Calculated properties

With TPSS, we obtain for CrMnPt6 (P4/mmm) (remark: doubtful: it includes the strain energy of another functional's geometry) an energy of formation of -0.29 eV per atom.
Calculations on BiLa4S7 (P-4m2) with DFT-PBEsol yield an energy of formation of -1.81 eV per atom.